First-principles data

| Compound | Symmetry | Case | Functional | Remark | Surface energy [J/m²] |
|---|---|---|---|---|---|
| Pd-Cu compound Pd3Cu | P6_3/mmc, hexagonal | (0001) surface plane, 11.1 Å film | r2SCAN | - | 1.47 |
| La-Rh-Pd compound La2Rh2Pd | P4/mbm, tetragonal | (101) surface plane, 3.4 Å film | optB88-vdW | doubtful: it includes the strain energy of another functional's geometry | 1.25 |
| NaAg2AsO4 | I-42m, tetragonal | (100) surface plane, 7.4 Å film | HSE06 | - | 0.66 |
| PdTl2Br2Cl4 | I4/mmm, tetragonal | (100) surface plane, 6.9 Å film | r2SCAN | - | 0.11 |